r²SCAN run on orthorhombic LaYGe2O7 (space group Imma, #74) finished: atomic volume = 11.7 Å^3/atom
HSE run on tetragonal BaAgCuSiS4 (space group I-4, #82) finished: atomic volume = 22.1 Å^3/atom